DFT results

B<sub>2</sub>O<sub>3</sub> (boric oxide) in I2<sub>1</sub>3
functional: DFT-HSE06
theoretical smallest direct band-gap energy E<sub>g</sub>,dir: 8.51 eV

Pa<sub>2</sub>Sn<sub>4</sub>O<sub>9</sub> in P1
functional: DFT-r2SCAN
theoretical smallest direct band-gap energy E<sub>g</sub>,dir: 1.45 eV

MnFe2S4 in Pmn21
functional: DFT-r2SCAN
theoretical smallest direct band-gap energy E<sub>g</sub>,dir: 1.14 eV

AlWO<sub>5</sub> in P-1
functional: r²SCAN+rVV10
theoretical smallest direct band-gap energy E<sub>g</sub>,dir: 1.57 eV

Sc2RhO5 in Cc
functional: DFT-HSE06
theoretical smallest direct band-gap energy E<sub>g</sub>,dir: 0.28 eV
volumetric mass density: 4.99 g/cm3

KLaNiN<sub>2</sub> in Pnma
functional: DFT-r2SCAN
theoretical smallest direct band-gap energy E<sub>g</sub>,dir: 0.16 eV

TlMg2OsO6 in R-3
functional: DFT-HSE06
theoretical smallest direct band-gap energy E<sub>g</sub>,dir: 2.37 eV
volumetric mass density: 7.84 g/cm3
energy relative to competing phases: 69 meV/atom

Ba2NbMoO6 in I41/amd
functional: DFT-r2SCAN
theoretical smallest direct band-gap energy E<sub>g</sub>,dir: 0.51 eV
theoretical band gap including spin-orbit coupling: 0.48 eV

MnGa<sub>3</sub>O<sub>6</sub> in P1
functional: r²SCAN+U
theoretical smallest direct band-gap energy E<sub>g</sub>,dir: 1.63 eV

TeSO in P-1
functional: r²SCAN+rVV10
theoretical smallest direct band-gap energy E<sub>g</sub>,dir: 0.73 eV

ordered MgTe<sub>0.8</sub>S<sub>0.2</sub> in I-4m2
functional: DFT-HSE06
theoretical smallest direct band-gap energy E<sub>g</sub>,dir: 3.06 eV

cubic cuprous telluride
functional: DFT-r2SCAN
theoretical smallest direct band-gap energy E<sub>g</sub>,dir: 0.28 eV

Rb5GeO3(NH)(NH2) in P-1
functional: B3LYP
theoretical smallest direct band-gap energy E<sub>g</sub>,dir: 3.30 eV
volumetric mass density: 3.54 g/cm3

VPS3 in R-3
functional: DFT-HSE06
theoretical smallest direct band-gap energy E<sub>g</sub>,dir: 3.18 eV

Zn<sub>2</sub>(SeO<sub>3</sub>)(SeO<sub>4</sub>) in P1
functional: DFT-HSE06
theoretical smallest direct band-gap energy E<sub>g</sub>,dir: 5.44 eV
theoretical band gap including spin-orbit coupling: 5.02 eV

Li2AgSiO4 in I-42m
functional: DFT-HSE06
theoretical smallest direct band-gap energy E<sub>g</sub>,dir: 1.73 eV